Computed values

PdIr3 in Pm-3m, no. 221 by revPBE → density of states within about 0.4 eV of the Fermi level 1.516 states/eV per atom, energy of mixing from Pd and Ir in the Fm-3m structure 191.3 meV/atom
scheelite WSrO4 by r²SCAN (remark: doubtful: it includes the strain energy of another functional's geometry) → formation energy -2.9 eV per atom [experiment: formation enthalpy = -2.879 eV/atom (298 K)]
CaMg7Ge4 in P-43m by PET-OMAD-S (machine-learned potential) → shear modulus (Hill average) 32.26 GPa, Young's modulus (Hill average) 78.56 GPa, highest zone-centre vibration of the computed cell 294.7 cm⁻¹, energy of mixing from Mg2Ge and Ca2Ge in the Fm-3m structure 10.29 meV/atom, Poisson's ratio (Hill average) 0.217, longitudinal speed of sound in a polycrystal 5.379 km/s
ordered ZnS0.5Se0.5 in P-4m2, no. 115, under biaxial strain of -3% in the (001) plane by PBEsol on HSE06 bands + SOC → electron mobility at 300 K (mean over directions) 576.3 cm²/(V s), electron mobility at 300 K (in the strained plane, on average) 574.8 cm²/(V s), electron mobility at 300 K (normal to the strained plane) 579.2 cm²/(V s), hole mobility at 300 K (mean over directions) 102.0 cm²/(V s), hole mobility at 300 K (in the strained plane, on average) 114.7 cm²/(V s), hole mobility at 300 K (normal to the strained plane) 76.74 cm²/(V s)
Zr3CN2 in I4/mmm, no. 139 by PBEsol → resistivity at 300 K 13 μΩ cm
TaNaN2 in R-3m, no. 166 by GLLB-SC → hole mass (harmonic mean over directions) 0.403 m_e
ordered Ga0.5Al0.5P in P-4m2, no. 115 by LDA+SOC → hole mass (harmonic mean over directions) 0.274 m_e
half-Heusler CoTiSb by PET-OMAD-S (machine-learned potential) → volume 16 Å³ per atom